At the DFT (LDA) level, Mg2ZnCl6 (C2/m) (+2% biaxial strain in the (100) plane, other dimensions held) shows a strain energy of 3.263 meV per atom and an avg. in-plane stress (+ = tension) of 1.213 GPa. At the SevenNet-0 (machine-learned potential) level, Sn2GeSi (Pmm2) (uniaxial [100] strain of -0.75%) (remark: doubtful: it relaxed to a cell whose proportions differ from the given one's by over 8%) shows a strain energy of 0.103 meV per atom and a uniaxial stress (tension positive) of -0.157 GPa. According to PET-OMat-S (machine-learned potential), TaCd3 (Pm-3m) (+0.5% biaxial strain in the (001) plane) has a strain energy of 0.404 meV per atom and an avg. in-plane stress (+ = tension) of 0.618 GPa. According to PET-MAD-S 1.6 (machine-learned potential), SnGeO4 (Cmmm) (uniaxial [010] strain of -0.75%) has a strain energy of 0.847 meV per atom and a uniaxial stress (tension positive) of -3.389 GPa.